{"compound": "As3B4Ga2Sb3", "space_group": "P3m1, no. 156", "method": "r2SCAN", "ΔHf [eV per atom]": 0.07}
{"compound": "AgCl2Li", "space_group": "P-4m2, no. 115", "method": "RPA@r2SCAN", "remark": "doubtful: it includes the strain energy of another functional's geometry", "ΔHf [eV per atom]": -1.31}
{"compound": "CN3Nb4", "space_group": "P2/m, no. 10", "method": "BEEF-vdW", "ΔHf [eV per atom]": -0.95}
{"compound": "Li2GeTe3", "space_group": "Imm2", "method": "TPSS", "remark": "doubtful: it includes the strain energy of another functional's geometry", "ΔHf [eV per atom]": -0.53}